Within LAK on r2SCAN geometries, β-Ga2O3 (C2/m) with I on 5.56% of the O sites (3.2×10²¹ cm⁻³) (periodic array of neutral dopants, site beside 3 Ga (1 of them tetrahedral), at the undoped r2SCAN lattice, no spin-orbit coupling) (remark: not checked against measurements; the valence band edge is ill-defined) is found to have a calculated mean energy of the second-lowest impurity band in the gap (above the valence band edge) of 0.54 eV, a calculated bottom of the second-lowest impurity band in the gap (above the valence band edge) of 0.37 eV, a calculated top of the second-lowest impurity band in the gap (above the valence band edge) of 0.85 eV, a filling of the second-lowest impurity band in the gap of 100 %, a share on I of the second-lowest impurity band in the gap of 37 % and a share on I's neighbors of the second-lowest impurity band in the gap of 5 %.

An O atom (bonded to 1 Ga and 2 Zn at 1.81 to 1.92 Å) in amorphous Ga-Zn oxide (Ga:Zn = 2:1) (defect-free, quenched sample 7) was studied in LAK on r2SCAN geometries (remark: such values missed their lab check; a learned potential made the glass), where its quadrupole coupling C_Q of ¹⁷O equals 5.32 MHz.

Within HSE06 on r2SCAN geometries, an O atom (bonded to 4 In; 3.47 Å from the defect) at interstitial H (charge +1; as a hydroxyl; nearest metals In at 2.7 Å, In at 2.7 Å, In at 2.7 Å, In at 3.2 Å and In at 3.2 Å) in non-crystalline In–Ga–Zn oxide with [In]:[Ga]:[Zn] = 10:1:1 (remark: such values missed their lab check; a learned potential made the glass; the structure isn't a minimum in HSE06) is found to have a quadrupole coupling C_Q of ¹⁷O of 2.16 MHz.

Within HISS, a-In-Zn-O (In:Zn = 2:1) containing an O_i defect (site hosting a peroxide (O₂²⁻) unit at defect charge 0, one O lying 2.11 and 2.23 Å from two In, the other 1.97 Å from Zn and 2.20 Å from In, electron chemical potential at the CBM, ½O2 reference state) (remark: a learned potential made the glass; not checked against measurements, and a related check on crystals missed; a single hole may be bound too weakly; one site in one model; includes a lasting rearrangement of the glass) is found to have a formation energy (charge -1) of -0.13 eV.

Within r²SCAN, an O atom (bonded to 1 In and 2 Ga; to 2 In and 2 Ga without the defect; 3.73 Å from the defect) at an O vacancy holding one H (charge -1; as H on metal; the missing O was bonded to 1 In and 2 Ga; nearest metals In at 1.9 Å, Ga at 2.0 Å, Ga at 2.8 Å, Ga at 3.5 Å and Ga at 3.6 Å) in amorphous indium gallium oxide with an atomic In:Ga ratio of 1:5 (remark: not checked against measurements; a learned potential made the glass; it may ionize in a larger cell; metals trap two of the electrons, and in HSE06 such forms are almost never as stable as charge +1; without the cell's charged background, about 0.2 eV higher per unit of positive charge; with the core hole its sign may differ) is found to have an initial-state O 1s binding-energy shift (relative to its element's mean in the defect-free film) of -0.82 eV and an initial-state O 1s binding-energy shift (relative to the same atom without the defect) of -0.69 eV.

Se_Si–O_i in diamond cubic Si (charge +1, spin 1/2, about Cs symmetry, nucleus: O with 2 Si at 1.60 to 1.64 Å, part of the defect, 3.86 Å from the atom with the most spin) was studied in PBEsol on HSE06 geometries (remark: probably depends on the cell's size), where its isotropic ¹⁷O hyperfine coupling a equals -0.44 MHz, its axial ¹⁷O hyperfine coupling b (A∥ = a + 2b) equals -1.04 MHz, its quadrupole coupling eQVzz/h of ¹⁷O equals -4.83 MHz and its net spin on the atom (in its Voronoi cell) equals 0.007 electrons.

Ga_In–Mo_In in c-In2O3 (charge +2, spin 1/2, on the In site with 6 O at a mean 2.19 Å and the In site with 6 O at a mean 2.19 Å, about C1 symmetry, nucleus: Mo with 6 O at 1.82 to 2.21 Å, part of the defect and with the most spin) was studied in DD-PBE0 on HSE06 geometries (remark: not checked against measurements), where its quadrupole coupling eQVzz/h of ⁹⁵Mo equals -2.74 MHz.

Within ωB97X-D3(BJ), gaseous SiCl3(hmds)⁺ (doublet, cation of: (bis(trimethylsilyl)amino)trichlorosilane) is found to have a Hirshfeld charge on the central Si atom of 0.42 e, a Hirshfeld charge on each Cl atom of -0.01 e, a Hirshfeld charge on the bis(trimethylsilyl)amido ligand of 0.61 e, a Hirshfeld spin population on the central Si atom of 0.04, a lowest Hirshfeld spin population on one Cl atom of 0.00 and a highest Hirshfeld spin population on one Cl atom of 0.03.

The reaction SiH4(g) + H* → SiH3* + H2(g) (exchange with a surface group; the molecule's Si atom gives one of its own H atoms to the leaving group, and takes the surface's) at a surface Sn atom next to Ge on H/Ge(001)-(2×1) (2.56 nm² surface cell) was studied in r2SCAN+rVV10 (remark: not checked against measurements), where its adsorption energy before reaction (negative if bound) equals -0.20 eV, its reaction energy (from the separated reactants to the separated products) equals -0.34 eV, its reaction energy (from the separated reactants to the adsorbed products, before desorption) equals -0.39 eV and its desorption energy of the gaseous product equals 0.05 eV.

A recoiling Al atom in AlF3 (α-AlF3, 6 F neighbours, 176-atom supercell at 0 K, PKA direction ≈3° from [11-20], 38° from the closest bond direction, impact parameter 0.2 Å with the Al atom 4.8 Å ahead, single trajectory at E_PKA = 61.6 eV) was studied in r2SCAN molecular dynamics, where its distance of the struck atom from its site (at 3.22 fs) equals 0.66 Å, its distance of the struck atom from its site (at 4.87 fs) equals 0.98 Å, its distance of the struck atom from its site (at 7.2 fs) equals 1.40 Å, its distance of the struck atom from its site (at 10.96 fs) equals 2.06 Å, its distance of the struck atom from its site (at 16.43 fs) equals 2.79 Å and its distance of the struck atom from its site (at 24.02 fs) equals 3.14 Å.

Within r2SCAN ΔSCF on r2SCAN+rVV10 geometries, a Cl atom (bonded to Cl) of intact adsorbed Cl2 on pristine (0001) facet of β-phase Si3N4 (surface concentration Γ = 0.67 nm⁻²) (remark: not checked against measurements; the surface is metastable, as it has a lower form; at best metastable, as a reacted form is lower) is found to have an initial-state part of the Cl 2p3/2 shift (relative to Cl bonded to Cl in gaseous Cl2) of -0.71 eV.

outward diffusive transport of H at the mixed Si–Ti termination of TiSi(210) (axes b < c < a, the most weakly bound atom of an adsorbed layer of 10.3 H atoms/nm² (10 per cell), with the others left on the surface, from its most stable site up to 2.15 Å deep to that on the surface, no tunneling) was studied in r2SCAN+rVV10 + harmonic transition-state theory on rescaled rev-vdW-DF2 geometries and vibrations (remark: not checked against measurements; the saddle leads to a state with another adatom moved), where its log10 of the rate constant in s⁻¹ (200 °C) equals 6.0, its log10 of the rate constant in s⁻¹ (300 °C) equals 7.2 and its log10 of the rate constant in s⁻¹ (400 °C) equals 8.1.

Within RPBE on rescaled r2SCAN geometries, a free-standing 0.57 nm thick (001) film of TaP [I4_1md] (non-symmetric slab, 4 layers of atoms, tantalum-terminated upper face decorated with ordered oxygen adatoms (9 nm⁻²), at 300 K, current parallel to the less resistive <100> axis in the film plane) (remark: not checked against measurements) is found to have a ballistic conductance per width (Fermi level shifted by -0.2 eV) of 3.17 G₀/nm, a ballistic conductance per width (Fermi level shifted by -0.1 eV) of 3.71 G₀/nm, a ballistic conductance per width (Fermi level shifted by +0.1 eV) of 4.19 G₀/nm and a ballistic conductance per width (Fermi level shifted by +0.2 eV) of 4.19 G₀/nm.

Within HSE06 on r2SCAN geometries, an In atom (bonded to 6 O; 3.85 Å from the defect) at an O vacancy (charge +2; the missing O was bonded to 4 In; nearest metals In at 2.3 Å, In at 2.4 Å, In at 2.6 Å, In at 2.7 Å and Ga at 3.3 Å) in non-crystalline In–Ga–Zn oxide with [In]:[Ga]:[Zn] = 3:2:1 (remark: such values missed their lab check, which had only other elements; a learned potential made the glass; the structure isn't a minimum in HSE06) is found to have a quadrupole coupling C_Q of ¹¹⁵In of -326 MHz.

Within ωB97M-V//ωB97X-D3(BJ), gaseous Co(CH3CH(CH3)O)Cl is found to have a ground-state spin multiplicity of 4.

Within LAK ΔSCF on r2SCAN geometries, an O atom (neighbours Ga at 1.88 Å (which has 4 O), In at 2.05 Å (5 O), In at 2.36 Å (7 O), In at 2.44 Å (6 O); 2.31 Å from the defect) at an O vacancy (charge +2; the missing O was bonded to 3 In and 1 Ga; nearest metals In at 2.4 Å, In at 2.4 Å, In at 2.5 Å, Ga at 2.6 Å and Ga at 2.6 Å) in non-crystalline In–Ga–Zn oxide with [In]:[Ga]:[Zn] = 2:3:1 (remark: not checked against measurements; a learned potential made the glass; includes a lasting rearrangement of the glass; without the cell's charged background, about 0.2 eV higher per unit of positive charge) is found to have a core-level O 1s binding-energy shift (relative to its element's mean in the defect-free film) of 0.25 eV.

the reaction Si(CH3)(N(CH3)2)* → N(CH3)2* + SiCH3* on W(110) was studied in harmonic transition-state theory on RPBE//rev-vdW-DF2, where its log10 of the forward rate constant in s⁻¹ (200 °C) equals 5.6, its log10 of the forward rate constant in s⁻¹ (300 °C) equals 7.0, its log10 of the forward rate constant in s⁻¹ (400 °C) equals 8.0 and its log10 of the backward rate constant in s⁻¹ (300 °C, per site at unit coverages) equals 1.0.

Within RPBE//rev-vdW-DF2, Ni(tmeda) adsorbed on Si-terminated NiSi2(111) precovered with 5.2 Cl per nm² (1.15 nm² cell, tmeda: tetramethylethylenediamine) (remark: the same calculation in rev-vdW-DF2 missed its lab check on clean surfaces) is found to have a formation energy (against Ni(s), CH4(g), NH3(g) and H2(g)) of 6.44 eV and a change in adsorption energy from the clean surface (positive if weaker) of -0.26 eV.

Within r2SCAN on HSE06 geometries, Al_Si–Ga_Si in low quartz (SiO2) (charge -1, spin 1/2, about C1 symmetry, nucleus: O with 1 Si at 1.58 Å and 1 Al at 1.70 Å, 2.71 Å from the atom with the most spin) (remark: in a test radical the isotropic part was over 25% off the all-electron value) is found to have an isotropic ¹⁷O hyperfine coupling a of -3.18 MHz and an axial ¹⁷O hyperfine coupling b (A∥ = a + 2b) of -6.80 MHz.

Within r²SCAN, an W atom dissolved interstitially in amorphous GeSe (charge state q = 0, arithmetic mean over cells) (remark: not checked against measurements; a learned potential made the glass; a saddle is unconfirmed; a lower path may be missing) is found to have a barrier to migrate 10 Å from its lowest site of 3.32 eV.

Within r²SCAN, an O atom (bonded to 2 In and 1 Ga; to 3 In and 1 Ga without the defect; 3.00 Å from the defect) at interstitial H (charge -1; as a hydroxyl; nearest metals Ga at 2.3 Å, Ga at 2.4 Å, In at 2.8 Å, In at 3.0 Å and In at 3.1 Å) in amorphous indium gallium oxide with an atomic In:Ga ratio of 3:1 (remark: such values missed their lab check; a learned potential made the glass; it may ionize in a larger cell; metals trap two of the electrons, and in HSE06 such forms are almost never as stable as charge +1) is found to have a quadrupole coupling C_Q of ¹⁷O of 3.17 MHz and a field-gradient asymmetry η of 0.63.

Cl migration by the interstitial mechanism in Ti5Si3 [P63/mcm] was studied in r2SCAN+rVV10 on rescaled r2SCAN geometries (remark: not checked against measurements), where its migration barrier for diffusion along [001] (without zero-point energy) equals 3.04 eV and its migration barrier for diffusion along [001] (with zero-point energy from r2SCAN) equals 3.03 eV.

Within r2SCAN+rVV10, the reaction Ga-O + H2 → Ga-H + H-O of one molecule with one Ga-O bond in Ga2O3 (amorphous) (one bond selected for low E_TS, r = 1.79 Å, CN(attacked Ga) = 4 O, CN(leaving O) = 2 Ga, θ(Ga–O–Ga) = 103°) (remark: barely checked against measurements; a learned potential made the glass; other bonds change too; probably about 0.2 eV too low, to judge by coupled cluster on molecules; the search is unsure in glasses with a metal; reducing the cations instead may be far more favourable) is found to have an activation barrier (from the molecule's lowest state beside the bond) of 0.30 eV.

The point defect Au_Si in zinc-blende GeSi [F-43m] (ordered host, defect in charge state +1, excluding free-carrier scattering) was studied in r2SCAN + T-matrix and Boltzmann transport (remark: this method missed its lab check on dopants that give free carriers; rough, as its electronic state depends on the k-points; the real, disordered material conducts heat much less well; sensitive to a small gap between the defect's levels), where its lattice thermal conductivity at 300 K (1e17 defects/cm³) equals 121 W/(m K), its lattice thermal conductivity at 300 K (1e18 defects/cm³) equals 96.6 W/(m K), its lattice thermal conductivity at 300 K (1e19 defects/cm³) equals 56.8 W/(m K) and its lattice thermal conductivity at 300 K (1e20 defects/cm³) equals 18.8 W/(m K).

Sr,Ta co-doped antipolar orthorhombic Pbca ZrO2 with 6.25% Sr and 12.5% Ta on the cation sites (cell and ions relaxed to zero stress, single Zr26Ta4Sr2O64 SQS cell) was studied in r2SCAN+rVV10 (remark: not checked against measurements), where its energy relative to the polar Pca21 phase equals -11.3 meV per formula unit.

A Zn atom (neighbours O at 1.97, 1.99 and 2.01 Å; H at 1.70 Å; nearest metal Zn at 2.60 Å; 1.7 Å from the defect) at an O vacancy with one H 4.8 Å away (charge -1; as H on metal; the missing O was bonded to 1 In and 2 Zn; the metals nearest to the vacant site are In at 1.4 Å, Zn at 2.0 Å, Zn at 2.5 Å, Zn at 3.1 Å and Zn at 3.3 Å) in amorphous In-Ga-Zn oxide (In:Ga:Zn = 1:1:2) was studied in HSE06 on r2SCAN geometries (remark: such values missed their lab check; a learned potential made the glass; metals trap two of the electrons, and in HSE06 such forms are almost never as stable as charge +1), where its quadrupole coupling C_Q of ⁶⁷Zn equals -21.9 MHz and its field-gradient asymmetry η equals 0.56.

the reaction HCOOH* + O* → HCOO* + OH* on Ru(0001) precovered with 5.9 O per nm² (1.02 nm² cell) was studied in r2SCAN+rVV10//rev-vdW-DF2 (remark: not checked against measurements), where its reaction energy (each species adsorbed separately) equals -0.31 eV.

Within rev-vdW-DF2, Ru diffusion along the coincidence interface of Cu(111) with two sheets of graphene (12:13 coincidence cell, 16.1° rotation, graphene strained -1.5% and -1.5%) (remark: the same calculation in r2SCAN missed its lab check; an idealized interface) is found to have an energy of the substitutional Ru above the most stable state of Ru there of 0.00 eV, an energy of the pair of substitutional Ru and a vacancy on Cu sites above the most stable state of Ru there of 0.77 eV and an energy of the Ru interstitial or interstitialcy above the most stable state of Ru there of 0.86 eV.

Within PBEsol on HSE06 geometries, interstitial H (charge 0; spin moment 1 μB; 1.4 Å into the amorphous SiO2 from the Si0.75Ge0.25/SiO2 interface at the channel's upper face; nearest its centre are H at 0.0 Å, Si at 1.5 Å and O at 2.5 Å) in a stack of HfO2/SiO2 on Si0.75Ge0.25(001) pseudomorphically strained to Si (remark: atoms' shifts narrowly missed their lab check; one small model of the interface; the alloy is an ordered stand-in) is found to have an initial-state O 1s binding-energy shift caused by the defect (one atom 3.6 Å from the defect's centre) of 0.02 eV, an initial-state Si 2p binding-energy shift caused by the defect (one atom 3.7 Å from the defect's centre) of -0.04 eV, an initial-state O 1s binding-energy shift caused by the defect (mean over 2 atoms 3.8 Å from the defect's centre) of 0.01 eV, an initial-state Si 2p binding-energy shift caused by the defect (one atom 3.8 Å from the defect's centre) of -0.01 eV, an initial-state O 1s binding-energy shift caused by the defect (one atom 4.0 Å from the defect's centre) of -0.02 eV and an initial-state Si 2p binding-energy shift caused by the defect (one atom 4.2 Å from the defect's centre) of 0.02 eV.

Interstitial Ru in alpha-Al2O3 [R-3c] (charge 0, spin 1, about S6 symmetry, nucleus: Al with 6 O at 1.84 to 2.13 Å and 1 Ru at 2.20 Å, 2.2 Å from the atom with the most spin, mean of 2 alike) was studied in HSE06 (remark: the ground state is unsure), where its quadrupole coupling eQVzz/h of ²⁷Al equals -10.2 MHz, its field-gradient asymmetry η equals 0.00, its net spin on the atom (in its Voronoi cell) equals -0.010 electrons, its net s spin on the atom (in its PAW sphere) equals -0.006 electrons, its net p spin on the atom (in its PAW sphere) equals -0.006 electrons and its net d spin on the atom (in its PAW sphere) equals -0.001 electrons.

Within r2SCAN on HSE06 geometries, C_B–O_N in BN [F-43m] (charge +1, spin 1/2, about C3v symmetry, nucleus: O with 3 B at 1.53 Å, part of the defect, 2.16 Å from the atom with the most spin) (remark: in a test radical the isotropic part was over 25% off the all-electron value) is found to have an isotropic ¹⁷O hyperfine coupling a of -111 MHz and an axial ¹⁷O hyperfine coupling b (A∥ = a + 2b) of -13.4 MHz.

a regular Si-O bond near the interface of HfSiO4 on Si(001) (0.1 Å into the Si from interface 1, the upper (001) face of Si against HfSiO4, total charge 0, reaction: Si-O + HF → Si-F + H-O) was studied in r2SCAN+rVV10 (remark: one path at one site in one model; the end is hardly a minimum; not checked against measurements), where its energy of the final state relative to the neutral site alone and HF in the gas equals 1.05 eV.